ordered CdS$_{0.25}$Se$_{0.75}$ in C2/m, neutral missing selenium atom (site 1 of 2), 32-atom cell, from the pure elements by HSE06 (remark: doubtful: it includes the strain energy of another functional's geometry) -> formation energy 2.20 eV
SrCa2ZnN in P4/mmm, neutral N interstitial, 30-atom cell, from the pure elements by r2SCAN+SOC -> formation energy -1.45 eV
MgYSc2Cu4 in R-3m, neutral Y-on-Mg antisite, 32-atom cell, from the pure elements by optPBE-vdW (remark: doubtful: it includes the strain energy of another functional's geometry) -> formation energy 0.43 eV
Li1 Nb4 O6 in Pmmm, neutral missing niobium atom (site 1 of 3), 33-atom cell, from the pure elements by HSE06 (remark: doubtful: it includes the strain energy of another functional's geometry) -> formation energy 3.20 eV
MgPt6Sn in P4/mmm, neutral Pt vacancy (next to 2 Mg, 8 Pt and 2 Sn), 32-atom cell, from the pure elements by MACE-MPA-0 (machine-learned potential) -> formation energy 1.25 eV
C5 Si2 Ti1 W2 in P3m1, neutral missing silicon atom (site 1 of 2), 40-atom cell, from the pure elements by HSE06 (remark: doubtful: it includes the strain energy of another functional's geometry) -> formation energy 4.67 eV
S6 Sn3 Te2 Ti1 in P3m1, neutral tellurium self-interstitial, 36-atom cell, from the pure elements by HSE06+D3(BJ) (remark: doubtful: it includes the strain energy of another functional's geometry) -> formation energy 1.58 eV
Ba2 Pd9 Sr1 in C2/m, neutral strontium self-interstitial, 36-atom cell, from the pure elements by PBEsol (remark: doubtful: it relaxed to a cell whose proportions differ from the given one's by over 8%) -> formation energy 1.08 eV
La3 O6 Sc1 in Amm2, neutral missing lanthanum atom (site 2 of 2), 30-atom cell, from the pure elements by r2SCAN -> formation energy 13.64 eV
SrPO$_3$F (strontium monofluorophosphate) in P2$_1$/c, neutral missing oxygen atom (site 2 of 3), 24-atom cell, from the pure elements by r2SCAN+D4 -> formation energy 4.74 eV
ordered Cd$_{0.5}$Hg$_{0.5}$Se$_{0.75}$Te$_{0.25}$ in P1, neutral missing selenium atom (site 3 of 3), 32-atom cell, from the pure elements by HSE06 (remark: doubtful: it includes the strain energy of another functional's geometry) -> formation energy 1.72 eV
Ga1 O3 Y1 in C2/c, neutral gallium on the yttrium site (site 1 of 2), 40-atom cell, from the pure elements by LDA (remark: doubtful: it includes the strain energy of another functional's geometry) -> formation energy 5.30 eV
ordered In$_{0.75}$Al$_{0.25}$As$_{0.5}$Sb$_{0.5}$ in Amm2, neutral antimony on the aluminum site, 32-atom cell, from the pure elements by HSE06 (remark: doubtful: it includes the strain energy of another functional's geometry) -> formation energy 1.67 eV
Al1 Zn3 in I4/mmm, neutral missing zinc atom (site 1 of 2), 32-atom cell, Zn-rich by BEEF-vdW (remark: doubtful: it includes the strain energy of another functional's geometry) -> formation energy 0.21 eV
Mo3 S5 Se3 Sn1 in P3m1, neutral missing sulfur atom (site 4 of 5), 36-atom cell, from the pure elements by rVV10 (remark: doubtful: the cells may differ in a second way, such as a distortion that only some of them made, so their differences needn't come from the stated change) -> formation energy -0.90 eV
ordered In$_{0.25}$Ga$_{0.5}$Al$_{0.25}$As in C2/m, neutral arsenic on the gallium site, 32-atom cell, from the pure elements by r2SCAN -> formation energy 0.53 eV
ordered In$_{0.5}$Al$_{0.5}$P in Aem2, neutral aluminum self-interstitial, 32-atom cell, from the pure elements by MACE-MPA-0 (machine-learned potential) -> formation energy 1.80 eV
ScTiP in P4/nmm, neutral Ti-on-P antisite, 48-atom cell, from the pure elements by HSE06 (remark: doubtful: it includes the strain energy of another functional's geometry) -> formation energy 6.09 eV
ordered In$_{1.5}$Ga$_{0.5}$NAs in Amm2, neutral missing indium atom (site 1 of 2), 32-atom cell, from the pure elements by PBEsol -> formation energy 2.23 eV
As5 Ga7 Sb2 in Imm2, neutral missing arsenic atom (site 1 of 3), 28-atom cell, from the pure elements by r2SCAN -> formation energy 3.34 eV
Au1 Pt3 in Pmmm, neutral gold on the platinum site (next to 2 Au and 10 Pt), 32-atom cell, Pt-rich by PBEsol -> formation energy -0.11 eV
Cu1 Pd2 Ta1 in I4/mmm, neutral copper on the palladium site, 32-atom cell, from the pure elements by r2SCAN -> formation energy 1.27 eV
ordered TiCoNiGa$_{0.5}$Al$_{0.5}$ in P$\bar{4}$m2, neutral missing titanium atom (site 2 of 2), 32-atom cell, from the pure elements by r2SCAN -> formation energy 3.45 eV
Zr4C2SbS in P-6m2, neutral S vacancy, 32-atom cell, from the pure elements by mBEEF (remark: doubtful: it includes the strain energy of another functional's geometry) -> formation energy 4.20 eV
Nb15In in Pm-3m, neutral N interstitial, 32-atom cell, Nb-rich by SOGGA (remark: doubtful: it includes the strain energy of another functional's geometry) -> formation energy -2.63 eV
ZrHgS2 in R-3m, neutral Hg vacancy, 28-atom cell, from the pure elements by HSE06 (remark: doubtful: it includes the strain energy of another functional's geometry) -> formation energy -0.01 eV
N4 Zn1 Zr8 in P$\bar{1}$, neutral missing zirconium atom (site 2 of 2), 26-atom cell, from the pure elements by HSE06 (remark: doubtful: it includes the strain energy of another functional's geometry) -> formation energy 3.88 eV
Cu1 Pd14 Pt1 in Amm2, neutral oxygen in an interstitial position, 48-atom cell, from the pure elements by PBEsol -> formation energy 1.01 eV
Au4 Ge3 Sr2 Zn1 in P$\bar{4}$m2, neutral carbon in an interstitial position, 30-atom cell, from the pure elements by MACE-MPA-0 (machine-learned potential) -> formation energy 3.05 eV
SnSi3C2Ge2 in P3m1, neutral Ge-on-Si antisite (site 1 of 6), 48-atom cell, from the pure elements by MACE-MPA-0 (machine-learned potential) -> formation energy 0.34 eV
In4 Pd2 Rh1 in I4/mmm, neutral carbon in an interstitial position, 28-atom cell, from the pure elements by r2SCAN -> formation energy 4.05 eV
Hf2 Sb3 Sn1 in P$\bar{4}$m2, neutral missing antimony atom (5-fold site), 24-atom cell, from the pure elements by r2SCAN -> formation energy 2.45 eV